DFT results

compound & case & functional & remark & removal energy at the easiest site found, with any ligands taken from the surface [eV] \\
\hline
fluorinated rutile SnO$_{2}$(110) with 4.7 terminal F/nm² and 4.7 bridging F/nm², plus 0.8 adsorbed HF/nm² & removal of one surface atom as SnF4(g), lateral cell area of 1.29 nm² & rev-vdW-DF2//r²SCAN+rVV10 & not checked against measurements; an upper bound; sensitive to the slab's thickness & 4.76 \\